Computed values

Compound & Space group & Functional & Vacuum work function [eV] \\
\hline
PdPt$_2$Cu (201) & Cmmm & DFT (r2SCAN) & 5.4 \\